Ir(111) with a quarter monolayer of O adsorbed at fcc hollows in a (2×2) pattern, S atom (bonded to C, and to Ir of the surface) of intact adsorbed COS, coverage 0.98 × 10¹⁴ cm⁻² | RPBE ΔSCF on r²SCAN+rVV10 geometries (remark: its lab check passed, but had no case like this; at best metastable, as a reacted form is lower) | sulfur 2p3/2 electron binding energy below the Fermi level after calibration against a single experimental peak: 161.29 eV
Pd_6 on Ru(0001)-(2×2)-O (0.25 ML, hcp sites), before reaction with the surface | r²SCAN+rVV10 (remark: this method missed its lab check; a larger cell may hold a lower, longer shape; rests on an intact structure that is metastable against reacting with the surface; the slab's magnetism may be an artefact) | energy of the heaped or upright form less the flat-lying form: 0.89 eV
NiSi (space group No. 62), Si_Ni–V_Ni defect complex | DFT-r2SCAN (remark: not checked against measurements; a lower path may exist) | activation volume of migration along the c axis: 3.8 Å³ | attempt frequency ν* along the c axis (Vineyard): 89 THz | unstable-mode frequency (magnitude) at the saddle point for diffusion along [001]: 2.2 THz
SiFI3 adsorbed on Si-terminated NiSi2(111) | rev-vdW-DF2 | length of the F–Si bond in the adsorbed state: 1.60 Å | length of the Si–I bond in the adsorbed state: 2.45 Å
amorphous mixed oxide of indium, gallium and zinc in the atomic proportions 5:1:6, Zn atom (bonded to 4 O at 1.97 to 2.04 Å), quenched sample no. 1, free of defects | HSE06 on r²SCAN geometries (remark: such values missed their lab check; a learned potential made the glass) | C_Q (e²qQ/h) of ⁶⁷Zn: 11.6 MHz
4H-SiC, pair made of Al at the Si position and a H interstitial defect, 4H polytype, charge -1, spin 1/2, on the quasi-cubic site of Si, about Cs symmetry, nucleus: Si with 4 C at 1.88 to 1.89 Å, 3.98 Å from the atom with the most spin | DD-PBE0 on HSE06 geometries (remark: this charge is never the stable one) | ∫(ρ↑ − ρ↓) dV over the atom's Voronoi cell: 0.016 electrons
MoP (space group No. 187), crystal structure from r2SCAN | DFT-HSE06 | ballistic conductance per unit area across the (0001) plane: 0.703 ×10¹⁵ S/m² | ballistic conductance per unit area across the (10-10) plane: 0.580 ×10¹⁵ S/m² | ballistic conductance per unit area across the (11-20) plane: 0.583 ×10¹⁵ S/m² | ballistic conductance per unit area across the (10-11) plane: 0.656 ×10¹⁵ S/m²
transition state for diffusion of O into the Si-terminated MnP-type RhSi(011) surface, axes b < a < c, 1.3 O atoms/nm², between its most stable site on the surface and that up to 2.15 Å deep | rev-vdW-DF2 | O height above the topmost atoms of the clean surface: -1.07 Å | O–Si NN distance: 1.70 Å | O–Rh NN distance: 2.05 Å | Bader effective charge of O: -1.54 e
amorphous Si4O5N2, reaction Si-O + H2O → Si-OH + H-O of one molecule with one Si-O bond, at one 1.64 Å bond picked for a low transition state, with the attacked Si bonded to 3 O and 1 N, and the leaving O to 2 Si at an angle of 94° to the bond | r²SCAN+rVV10 (remark: barely checked against measurements; a learned potential made the glass; probably about 0.2 eV too low, to judge by coupled cluster on molecules) | energy of the transition state with respect to the separated reactants (free molecule and glass): 0.18 eV | barrier height from the molecule's lowest-energy configuration adjacent to the bond: 0.77 eV
a-Ta2O5 slab with 4.7 surface OH per nm², tetrakis(dimethylamido)hafnium adsorbed on a full inhibitor layer of butanethiol (bound by BuSH + OH* → C4H9S* + H2O; 3.1 per nm²), supercell area 1.27 nm², p_gas = 10 Pa | transition-state theory on rev-vdW-DF2//r²SCAN+rVV10 (remark: not checked against measurements; one patch of a glass that a learned potential made; the slab has a lower form; with estimated vibrations) | log10 of the equilibrium fractional coverage by the intact molecule at 250 °C, ignoring reactions: -10.9
H_i at the Σ3 (112)[1-10] STGB in CsCl-type NiAl, area per solute atom of 0.80 nm² | DFT-PBEsol (remark: not checked against measurements) | Rice-Wang strengthening energy per solute atom (positive = strengthening, negative = embrittling), solute left at its as-cleaved site: -0.65 eV
fluorinated anatase TiO2(001), with 4.7 terminal F per nm², etch step HCl(g) → Cl (on 1 Ti) + H (on 1 O) (HCl splitting its H-Cl bond, starting over Ti and O), 1.28 nm² supercell | r²SCAN+rVV10 (remark: not checked against measurements) | adsorption energy of the unreacted molecule (negative = exothermic): -0.27 eV | energy of the product relative to the separated reactants: -0.68 eV
unpassivated Si(100) reconstructed into asymmetric dimers with p(2×2) periodicity, band of the skeletal bend at N bonded to two C, Hf and Si (mixed with the skeletal bend at Si bonded to N and three Si; Hf-N stretch of N bonded to two C, Hf and Si; one mode per cell) at the reacting site after the step Hf(NEtMe)4 → Hf(NEtMe)3* + NEtMe*, 1.2 nm² surface cell | rev-vdW-DF2 (remark: not checked against measurements; the product may have lower forms) | surface-normal component of the infrared intensity per cell: 0.1 km/mol
reaction Co(CH2CHCH2)* + H* → Co* + CH3CHCH2* on Co(0001) | r²SCAN+rVV10//rev-vdW-DF2 (remark: the same calculation in rev-vdW-DF2 missed its lab check) | ΔE‡ from the separately adsorbed reactants: 1.14 eV
RuSi growth by thermal ALD on CsCl-type RuSi(110) with Ru/Si termination (RuH2(PF3)4 pulsed first, SiCl4 second, H2 third), doses: 10 Pa for 2 s then 100 Pa for 10 s then 100 Pa for 10 s, with 5 s purges | a mean-field microkinetic model on rev-vdW-DF2 (worse than guessing on published processes) (remark: this model missed its lab check; growth from the precursor alone may be false; self-limited growth, with solid RuP favoured; the precursor alone deposits more if its residues can form a compound; growth that counts as self-limited may still rise with the dose) | net areal density of Ru atoms added per cycle at 300 °C: 1.1 atoms/nm² | net areal density of Si atoms added per cycle at 300 °C: 1.2 atoms/nm²
polar dissociation of an isolated RuF3 molecule to RuF2⁺ and F⁻ by electron impact | B2GP-PLYP-D3(BJ)//ωB97X-D3(BJ) (remark: not checked against measurements) | thermochemical threshold at 0 K: 10.15 eV
amorphous phase of InGaZnO4 (270 K/ps quench), Zn atom (neighbours O at 1.93, 1.97, 1.98 and 2.04 Å; nearest metal Ga at 2.88 Å), quenched sample no. 5, free of defects | LAK ΔSCF on r²SCAN geometries (remark: not checked against measurements; a learned potential made the glass) | Zn 2p core-level shift (CLS) from the mean Zn binding energy in the pristine film: 0.57 eV
dissociative electron attachment to gas-phase SiCl2(NH2) forming NH2⁻ and SiCl2 | ωB97M-V//ωB97X-D3(BJ) (remark: not checked against measurements) | thermochemical threshold at 0 K: 1.94 eV
clean (001) face of HfO2 in the monoclinic phase, surface Hf atom (bonded to 5 O, and to Cl of the adsorbate; 0.9 Å below the adsorbate-free surface's top heavy atom; one of 2 alike) beside reacted TiCl4 (split into Cl3Ti (on Hf and O) and Cl (on Hf)), coverage 0.95 × 10¹⁴ cm⁻² | HSE06 ΔSCF on r²SCAN+rVV10 geometries (remark: its lab check passed, but had no case like this; the surface is metastable, as it has a lower form; other products may be lower; less sure for a transition metal in a compound) | Hf 4f7/2 core-level shift with respect to the substrate line: -0.15 eV
Ti at the interface of a Σ13 (320)[001] symmetric tilt bicrystal of fcc Cu, replacing Cu, 1.45 solute atoms per nm² | r²SCAN + Landauer transport (remark: this method missed its lab check on pure metals' clean boundaries; may not be converged) | ΔRA relative to the clean boundary: 0.227 fΩ m² | ASR (area-specific resistance): 0.344 fΩ m² | average electron reflection coefficient: 28.6 % | Landauer conductance per unit cross-sectional area: 0.8324 ×10¹⁵ S/m²
the gas-phase dissociative electron attachment e⁻ + 1-C4F8 → CF3CFCFCF2⁻ + F, parent molecule: octafluoro-1-butene | r²SCAN-D4//ωB97X-D3(BJ) (remark: not checked against measurements) | thermochemical threshold at 0 K: 2.38 eV
amorphous Ga-Zn oxide (Ga:Zn = 1:5), Zn atom (neighbours O at 1.91, 1.92 and 1.95 Å; nearest metal Zn at 2.89 Å; 1.85 Å from the defect) at an O vacancy (charge +1; the missing O was bonded to 1 Ga and 2 Zn; nearest metals Ga at 1.7 Å, Zn at 1.9 Å, Zn at 2.0 Å, Ga at 3.1 Å and Zn at 3.2 Å) | LAK on r²SCAN geometries (remark: a learned potential made the glass; this form is never the stable one in HSE06) | local s spin magnetization inside the PAW sphere: 0.005 electrons | atomic p spin population (PAW sphere): 0.020 electrons | d-projected spin population within the atomic PAW sphere: 0.015 electrons
missing O atom with H added, near the boundary of amorphous SiO2 on amorphous InGaZnO4 (model 2), d_int = 1.3 Å (in a-InGaZnO4, from interface #2) | DFT-HSE06 (remark: one site in one model; one charge is only metastable; the glass itself may hold the carrier; the passivant doesn't stay bonded at the defect; its depth differs with its charge; this method missed its lab check) | (+3/+1) charge transition level above the VBM of amorphous InGaZnO4: 3.09 eV
the gas-phase dissociative electron attachment e⁻ + Si(OH)3(OMe) → Si(OH)2(OMe) + OH⁻ | B2GP-PLYP-D3(BJ)//ωB97X-D3(BJ) (remark: not checked against measurements) | thermochemical threshold at 0 K: 4.08 eV
a-ZrO2/a-Al2O3 interface with a nearby oxygen vacancy, 3-coordinated site (all Zr) in amorphous ZrO2, 5.4 Å away from interface 1 | DFT-HSE06 (remark: one site in one model) | M_tot (spin) for charge state 0: 0.00 μB | shortest Zr···Zr separation across the vacancy, charge state 0: 3.25 Å
gaseous RhF2(OH)⁻, anion of: difluoro(hydroxo)rhodium | ωB97M-V//ωB97X-D3(BJ) | spin multiplicity of the lowest electronic state: 2
3-layer H-phase MoTe2 with the stacking sequence AbA-CaC-AbA, notation starts at the bottom, capitals mark anions, subject to a perpendicular field D/ε0, positive when directed upward, structure kept fixed | r²SCAN+rVV10 (remark: not checked against measurements) | out-of-plane electronic polarisability per unit area over ε_0 (gradient of the potential step against field): 18.88 Å
amorphous In-Ga-Zn oxide (In:Ga:Zn = 1:1:2), O vacancy (charge +1; the missing O was bonded to 1 In, 1 Ga and 2 Zn; nearest metals In at 1.6 Å, Zn at 2.3 Å, Zn at 2.5 Å, Ga at 2.7 Å and Zn at 3.5 Å) | HSE06 on r²SCAN geometries (remark: not checked against measurements; a learned potential made the glass; this form is never the stable one in HSE06) | rms width of the whole ESR spectrum from In, Ga and H hyperfine coupling: 557.2 mT | RMS field spread σ_B of the whole In, Ga and H EPR hyperfine pattern about its center of gravity (largest single-nucleus contribution excluded): 2.3 mT | normalized participation ratio of the spin density (~160-atom cell): 0.027
amorphous SiO2 surface with OH at an areal density of 4.1 nm⁻², Cl atom (in Cl2Si; bonded to Si; one of 2 alike) of the adsorbed product of the step O-H* + O-SiCl3* → (O)2SiCl2* + HCl (earlier: SiCl4 binds at O-H and loses Cl as HCl), coverage 0.69 × 10¹⁴ cm⁻² | r²SCAN ΔSCF on r²SCAN+rVV10 geometries (remark: its lab check passed, but had no case like this; one small patch, and a learned potential made the glass; the surface is metastable, as it has a lower form; the product may have lower forms) | Cl 2p3/2 core-level binding energy (CLBE, from the surface's pre-adsorption vacuum level, aligned to one measured peak): 206.16 eV
polar Pca2₁ ZrO2 containing Gd on 6.25% of cation sites together with compensating O-site vacancies on 1.56% of O sites, Zr30Gd2O63 SQS (one configuration), (001) film strained biaxially by -2%, collective polarization reversal, o-t-o path | r²SCAN+rVV10 (remark: this method missed its lab check; real films switch at far lower fields) | E_c (intrinsic, max. path slope, forward): 9.0 MV/cm | intrinsic coercive field from the maximum slope of the switching path, backward: 7.2 MV/cm
adsorbate-free Rh (111) facet, O atom (in CO; bonded to C) of reacted COS (split into CO (on Rh) and S (on Rh)), coverage 1.01 × 10¹⁴ cm⁻² | PBEsol ΔSCF on r²SCAN+rVV10 geometries (remark: not checked against measurements; other products may be lower) | chemical shift of the oxygen 1s binding energy relative to oxygen bonded to carbon in COS vapour, corrected by adding the work function of the adsorbate-free surface: -4.71 eV
SiCl4 on TiN(111) with the next N layer replaced by a full layer of F, molecularly adsorbed at 1.08 per nm² | r²SCAN+rVV10 (remark: an idealized termination) | surface preparation energy (distortion to the adsorption geometry): 0.00 eV | distortion energy of the adsorbate, E_dist,ads: 0.00 eV | E_int between the deformed adsorbate and surface: -0.39 eV | nonlocal vdW term of the adsorption energy: -0.32 eV | ΔZPE of adsorption: 0.01 eV | highest normal-mode wavenumber of the adsorbate in the harmonic approximation: 617 cm-1